Computed values

Compound & Space group & Case & Functional & net Bader charge on Y in the ground state [e] & Δq$_{Bader}$(Y) relative to the pristine bulk [e] \\
\hline
cubic Y2O3 & Ia-3 & interstitial H, charge +1, atom: Y with 6 O at 2.22 to 2.36 Å and 1 H at 2.32 Å, 2.3 Å from the defect & r2SCAN & 2.18 & -0.02 \\